Relaxed structures from a DFT study of B on P's site in InAlP2 (P-4m2)

They can include metastable forms and reference structures, such as a clean host or a free molecule. Learned potentials proposed many of the starting structures, and made any amorphous part.

A periodic cell (Al12BIn12P23, charge +4), relaxed in DD-RSH-CAM with forces of up to 0.14 eV/Å left:
48
Lattice="-4.0164 -8.0328 -5.6938 4.0164 -8.0328 5.6938 -8.0328 4.0164 5.6938" pbc="T T T"
Al -6.339 -5.894 -2.822
B -4.014 -8.428 -2.664
P -5.736 -7.967 -1.808
P -2.295 -7.991 -1.802
P -1.962 -12.031 -1.586
P -5.992 -3.954 -1.612
P -2.006 -3.93 -1.572
In -4.004 -11.961 -0.105
In -8.055 -3.958 -0.088
In -0.028 -15.407 0.045
In 0.007 -12.33 0.048
In -4.027 -3.99 -0.021
In -4.009 -7.941 0.236
P -7.949 -1.945 1.445
P 0.015 -10.209 1.548
P -4.002 -10.052 1.533
P -7.924 -5.952 1.459
P -0.008 -5.954 1.537
P -4.065 -1.943 1.454
P -4.025 -5.892 1.612
P 0.019 -1.666 1.582
Al -2.123 -2.048 2.737
Al -5.987 -9.993 2.849
Al -1.999 -9.981 2.802
Al -9.875 -6.083 2.764
Al -6.004 -1.949 2.812
Al -6.034 -6.013 2.891
Al -2.006 -5.975 2.851
Al -9.699 -1.892 2.928
P -6.061 -8.019 4.148
P -2.006 -7.99 4.083
P 2.057 -7.965 4.148
P -6.092 -3.96 4.093
P -2.022 -3.96 4.094
P -5.911 0.108 4.062
P -6.098 -11.955 4.175
In 0 -7.967 5.607
In -4.015 -7.936 5.618
In -4.033 -3.982 5.638
In -7.949 -0.062 5.555
In -4.101 -0.015 5.803
In -7.839 -4.083 5.876
P -0.11 -5.943 7.137
P -4.027 -5.967 7.193
P -3.976 -2.028 7.239
Al -5.977 -5.935 8.511
Al -2.072 -5.877 8.514
Al -6.008 -1.982 8.518

A periodic cell (Al12BIn12P23, charge +1, net moment 1 μB), relaxed in DD-RSH-CAM with forces of up to 0.11 eV/Å left:
48
Lattice="-4.0164 -8.0328 -5.6938 4.0164 -8.0328 5.6938 -8.0328 4.0164 5.6938" pbc="T T T"
B -4.023 -6.026 -3.926
Al -5.917 -5.989 -2.801
Al -2.089 -6.002 -2.817
P -2.021 -12.059 -1.577
P -6.027 -8.004 -1.535
P -2.032 -8.024 -1.534
P -6.017 -3.996 -1.507
P -2.018 -3.987 -1.536
In -4.008 -12.052 0.009
In -8.045 -8.01 0.022
In -4.026 -8.03 0.035
In -8.045 -3.99 0.032
In -4.013 -3.98 0.048
P -0.014 -6.011 1.525
P -0.001 -1.829 1.548
P 0.018 -10.19 1.551
P -3.983 -10.045 1.553
P -8.031 -6.006 1.566
P -4.016 -6.012 1.566
P -8.089 -1.988 1.579
P -4.034 -1.975 1.585
Al -5.995 -10.032 2.815
Al -1.995 -10.054 2.87
Al -10.029 -5.988 2.855
Al -6.026 -6.02 2.856
Al -2.01 -6.013 2.852
Al -6.054 -1.994 2.867
Al -2.016 -1.959 2.864
P -6.007 -12.013 4.135
P -6 -8.051 4.135
P -1.979 -8.027 4.138
P 2 -8.006 4.126
P -6.026 -4.013 4.143
P -1.986 -3.992 4.125
P -6.024 0.03 4.134
In -8.024 -8.254 5.635
In -8.024 -11.763 5.651
In -3.993 -8.032 5.699
In 0.013 -8.005 5.719
In -8.027 -4.062 5.689
In -3.996 -3.997 5.683
In -8.02 0.081 5.697
P -3.979 -6.008 7.233
P -4.008 -1.997 7.24
P 0.07 -6.003 7.274
Al -5.977 -6.027 8.541
Al -1.976 -5.998 8.542
Al -6.038 -2.004 8.5

A periodic cell (Al12BIn12P23), relaxed in DD-RSH-CAM with forces of up to 0.14 eV/Å left:
48
Lattice="-4.0164 -8.0328 -5.6938 4.0164 -8.0328 5.6938 -8.0328 4.0164 5.6938" pbc="T T T"
B -4.022 -6.01 -3.9
Al -5.91 -5.997 -2.884
Al -2.129 -6.003 -2.887
Al -1.997 -10.002 -2.829
P -2.022 -12.058 -1.571
P -6.029 -8 -1.54
P -2.008 -8.015 -1.539
P -6.037 -4.011 -1.527
P -2.016 -4 -1.531
In -0.002 -8.098 -0.004
In -8.034 -8.013 0.009
In -4.018 -8.027 0.003
In -8.041 -3.975 0.023
In -4.027 -3.986 0.019
In -0.005 -3.926 -0.002
P -3.994 -10.039 1.543
P -0.017 -6.013 1.517
P 0.01 -10.202 1.551
P -8.039 -6.003 1.559
P -4.028 -6.016 1.556
P -8.064 -1.988 1.598
P -4.025 -1.979 1.571
P 0 -1.822 1.552
Al -5.996 -10.033 2.83
Al -2.017 -6.017 2.841
Al 1.986 -6.019 2.816
Al -2.005 -10.061 2.868
Al -6.035 -6.017 2.858
Al -6.043 -1.989 2.861
Al -2.015 -1.959 2.864
P -6.029 -12.014 4.148
P -6.018 -8.045 4.141
P -1.996 -8.028 4.131
P 1.989 -8.002 4.132
P -1.992 -3.998 4.123
P -6.021 -4.01 4.151
P -6.029 0.028 4.151
In -8.041 -11.729 5.679
In -8.037 -8.315 5.668
In -4.005 -8.045 5.703
In -0.006 -7.994 5.718
In -3.999 -3.999 5.692
In 0.002 -4.027 5.702
P -4.012 -6.014 7.239
P -4.012 -1.995 7.25
P 0.02 -6.001 7.287
Al -2.01 -5.999 8.548
Al -6.002 -6.033 8.561

A periodic cell (Al12BIn12P23, charge -1, net moment 1 μB), relaxed in DD-RSH-CAM:
48
Lattice="-4.0164 -8.0328 -5.6938 4.0164 -8.0328 5.6938 -8.0328 4.0164 5.6938" pbc="T T T"
Al -5.847 -6.006 -2.943
Al -2.193 -6.031 -2.946
Al -2.016 -10.042 -2.832
P -1.996 -12.067 -1.55
P -6.025 -8.008 -1.566
P -2.013 -8.027 -1.566
P -6.035 -4.025 -1.558
P -2.016 -4.031 -1.561
In -0.016 -8.082 -0.012
In -8.026 -8.027 -0.011
In -4.018 -8.043 -0.016
In -8.04 -4.001 -0.007
In -4.025 -3.999 -0.009
In -0.013 -3.971 -0.011
In 0.003 -15.784 0.089
In -0.012 -12.326 0.086
P 0.007 -10.131 1.539
P -4.006 -10.045 1.548
P -4.032 -6.026 1.545
P -0.013 -6.027 1.528
P -0.002 -1.92 1.538
P -8.045 -6.022 1.55
P -8.079 -2.012 1.576
P -4.027 -1.999 1.561
B -0.004 -14.06 1.669
Al -6.012 -10.045 2.844
Al -2.02 -6.028 2.836
Al 1.989 -6.031 2.84
Al -6.054 -2.008 2.839
Al -1.995 -10.054 2.856
Al 2.01 -10.047 2.869
Al -6.04 -6.043 2.852
Al -2.005 -1.983 2.852
P -6.053 -12.038 4.15
P -2.007 -8.032 4.137
P 2.021 -8.022 4.149
P -6.027 -4.025 4.136
P -2.004 -4.013 4.126
P -6.03 0.004 4.135
P -6.051 -8.052 4.152
In -4.027 -8.055 5.695
In 0.006 -8.007 5.704
In -4.012 -4.019 5.691
In 0.006 -4.036 5.695
P -4.016 -6.028 7.246
P -4.019 -2.006 7.241
P 0.031 -6.015 7.279
Al -2 -6.011 8.542

A periodic cell (Al12BIn12P23, charge -2), relaxed in DD-RSH-CAM:
48
Lattice="-4.0164 -8.0328 -5.6938 4.0164 -8.0328 5.6938 -8.0328 4.0164 5.6938" pbc="T T T"
In -4.009 -7.789 -5.488
Al -5.784 -6.021 -3.001
Al -2.244 -6.027 -3.003
Al -2.022 -10.059 -2.833
P -6.017 -8.015 -1.586
P -2.006 -8.017 -1.589
P -6.027 -4.032 -1.584
P -2.01 -4.035 -1.589
P -1.951 -12.053 -1.529
In -3.979 -12.072 -0.003
In -4.009 -8.052 -0.031
In -0.017 -8.053 -0.016
In -8.011 -8.027 -0.022
In -8.039 -3.998 -0.034
In -4.017 -4.002 -0.036
In -0.019 -3.996 -0.017
In 0.009 -12.293 0.205
P 0.012 -10.054 1.534
P -8.04 -6.018 1.539
P -4.02 -6.025 1.532
P 0.006 -6.023 1.538
P -4.015 -2.006 1.548
P 0.004 -1.996 1.535
B 0.002 -14.056 1.583
P -4.01 -10.044 1.554
P -8.08 -2.014 1.563
Al -1.979 -10.044 2.845
Al -6.031 -6.047 2.843
Al -2.007 -6.029 2.833
Al -6.048 -2.008 2.819
Al -1.986 -2.006 2.845
Al -6.019 -10.046 2.868
Al 1.998 -10.024 2.867
Al 2.005 -6.026 2.874
P -2.008 -8.029 4.142
P -6.022 -4.019 4.125
P -2 -4.023 4.139
P -6.025 -0.002 4.127
P -6.077 -12.052 4.16
P -6.071 -8.033 4.156
P 2.062 -8.029 4.169
In -4.04 -8.052 5.684
In 0.028 -8.006 5.689
In -4.013 -4.021 5.695
P -4.014 -6.031 7.246
P -4.017 -2.002 7.241
P 0.044 -6.023 7.276
Al -1.989 -6.005 8.539

A periodic cell (Al12BIn12P23, charge +2), relaxed in DD-RSH-CAM with forces of up to 0.12 eV/Å left:
48
Lattice="-4.0164 -8.0328 -5.6938 4.0164 -8.0328 5.6938 -8.0328 4.0164 5.6938" pbc="T T T"
B -3.984 -6.998 -3.449
Al -2.076 -6.228 -2.759
Al -6.497 -5.816 -2.736
P -5.295 -7.753 -2.211
P -2.035 -12.156 -1.585
P -1.999 -4.136 -1.575
P -6.058 -3.909 -1.528
P -1.845 -8.205 -1.428
In -3.916 -7.984 -0.001
In -8.11 -3.977 0.009
In -3.986 -4.019 -0.014
In -0.103 -15.859 0.098
P 0.12 -2.051 1.443
P -4.065 -10.009 1.512
P 0.024 -6.065 1.541
P -3.997 -6.004 1.547
P -4.023 -1.999 1.525
P -7.98 -5.995 1.564
P -8.086 -2.036 1.613
P 0 -10.162 1.658
Al -1.926 -1.971 2.649
Al -2.09 -9.97 2.825
Al 1.998 -6.147 2.844
Al -1.99 -5.977 2.829
Al -6.024 -2.082 2.819
Al -6.028 -10.068 2.851
Al 2.038 -10.131 2.896
Al -10.01 -6.08 2.862
Al -5.97 -6.054 2.858
P -5.953 -0.022 4.04
P -5.974 -8.075 4.143
P -2.053 -7.981 4.124
P -5.988 -4.058 4.141
P -1.986 -3.913 4.055
P -6.122 -12.02 4.196
P 1.99 -8.109 4.164
In -8.041 -7.839 5.512
In -3.961 -4.045 5.625
In -0.029 -3.947 5.635
In -7.985 -0.077 5.617
In -0.048 -8.054 5.656
In -4 -8.068 5.755
In -7.901 -4.124 5.787
In -4.334 -0.018 5.93
P -4.058 -6.019 7.229
P -0.187 -5.977 7.151
P -4.008 -2.091 7.252
Al -2.116 -5.961 8.562

A periodic cell (Al12BIn12P23, charge +3, net moment 1 μB), relaxed in DD-RSH-CAM with forces of up to 0.10 eV/Å left:
48
Lattice="-4.0164 -8.0328 -5.6938 4.0164 -8.0328 5.6938 -8.0328 4.0164 5.6938" pbc="T T T"
Al -6.33 -5.894 -2.832
B -3.963 -8.378 -2.588
P -5.749 -7.946 -1.778
P -2.203 -7.99 -1.719
P -1.975 -12.041 -1.616
P -6 -3.955 -1.602
P -1.977 -3.91 -1.548
In -4.008 -11.962 -0.118
In -8.064 -3.974 -0.072
In -0.042 -15.44 0.031
In -0.017 -12.369 0.049
In -7.996 -8.051 0.009
In -4.016 -3.982 -0.026
In 0.023 -8.151 0.073
In -4.003 -7.946 0.244
P 0.012 -10.231 1.531
P -4.003 -10.059 1.539
P -7.933 -5.98 1.455
P -0.023 -6.011 1.487
P -7.949 -1.949 1.452
P -4.057 -1.938 1.464
P -4.025 -5.889 1.613
P 0.035 -1.577 1.585
Al -2.093 -2.016 2.73
Al -6.002 -10 2.843
Al -1.987 -9.99 2.8
Al -9.888 -6.075 2.753
Al -1.988 -5.972 2.835
Al -6.003 -1.952 2.827
Al -6.044 -5.999 2.89
Al -9.655 -1.885 2.995
P -6.076 -8.019 4.144
P -2.011 -7.989 4.079
P 2.047 -7.967 4.118
P -6.103 -3.962 4.112
P -2.028 -3.949 4.081
P -5.939 0.089 4.095
P -6.096 -11.966 4.165
In 0.004 -7.971 5.602
In -4.026 -7.945 5.617
In -4.045 -3.971 5.641
In -7.942 0.024 5.67
P -0.115 -5.942 7.134
P -4.025 -5.97 7.189
P -3.982 -2.001 7.223
Al -5.991 -5.944 8.496
Al -2.074 -5.91 8.527
Al -6.031 -1.989 8.474

A periodic cell (Al12BIn12P23), relaxed in DD-RSH-CAM with forces of up to 0.22 eV/Å left:
48
Lattice="-4.0164 -8.0328 -5.6938 4.0164 -8.0328 5.6938 -8.0328 4.0164 5.6938" pbc="T T T"
Al -2.015 -10.041 -2.851
Al -2.188 -6.022 -2.869
Al -5.831 -6.015 -2.849
P -1.986 -12.063 -1.559
P -6.02 -8.024 -1.556
P -2.036 -8.037 -1.566
P -2.027 -4.013 -1.566
P -6.013 -4.014 -1.543
In 0.014 -15.827 0.043
In 0.013 -12.282 0.04
In -4.021 -8.056 0.014
In -8.044 -4.003 -0.005
In -4.015 -3.993 0.021
P 0.013 -10.127 1.528
P -8.041 -6.018 1.542
P -4.021 -6.029 1.549
P -0.005 -6.025 1.525
P -0.007 -1.924 1.526
B -0.012 -14.06 1.602
P -3.992 -10.062 1.556
P -8.127 -2.009 1.57
P -4.037 -1.989 1.57
Al -6.006 -10.048 2.834
Al -6.036 -6.035 2.843
Al -2.009 -6.029 2.839
Al -6.072 -2.01 2.839
Al -2.006 -1.993 2.85
Al -1.982 -10.05 2.856
P -6.033 -12.048 4.132
P -6.035 -8.048 4.133
P -1.99 -8.033 4.142
P 2.032 -8.027 4.137
P -6.033 -4.021 4.129
P -1.993 -4.016 4.127
P -6.031 0.006 4.117
In -4.018 -8.053 5.685
In 0.024 -8.012 5.701
In -8.044 -4.054 5.675
In -4.008 -4.016 5.679
In 0.022 -4.037 5.69
In -8.036 0.038 5.677
In -4.024 0.004 5.687
P -3.99 -6.031 7.228
P -4.01 -2.01 7.236
P 0.099 -6.018 7.273
Al -6.002 -6.026 8.534
Al -1.969 -6.016 8.525
Al -6.031 -2.013 8.523
